Simulation summary

r²SCAN+rVV10 with HSE06 band edges gives Na(110) on LaVO₄(001) (remark: this method failed a lab check: a barrier's change between two metals on one substrate) an electron injection barrier of 0.588 eV and a hole injection barrier of 4.53 eV.

a dielectric-dependent hybrid+SOC predicts that BaZr0.5Ti0.5O3/PbHfO3 on BaZrO3(001) (remark: this method failed a lab check: barrier for electrons) has a conduction band offset (PbHfO₃ relative to BaZr₀.₅Ti₀.₅O₃) of -0.311 eV.